According to PBEsol, Ni4B3 (301) in Pnma (without spin polarization) has a surface energy per unit area of 2.69 J m⁻².
According to r2SCAN, the (101) surface of Sc3Ag2Zn2 in Immm has a surface energy per unit area of 1.26 J m⁻².
According to r2SCAN, the (103) surface of Ta2VO6 in I41/amd has a surface energy per unit area of 1.09 J m⁻².
At the r2SCAN level, TlInTaWO6 (100) in Imma shows a surface energy per unit area of 0.85 J m⁻².
At the r2SCAN level, the (211) surface of Ba2Sc2O5 in Ima2 shows a surface energy per unit area of 0.95 J m⁻².
According to r2SCAN, SrCa2N2 (100) in C2/m has a surface energy per unit area of 0.65 J m⁻².
According to r2SCAN, Ca2NiSi3 (001) in Pmmn (without spin polarization) has a surface energy per unit area of 0.53 J m⁻².
According to r2SCAN, the (112) surface of WCoNi2 in I4/mmm has a surface energy per unit area of 2.57 J m⁻².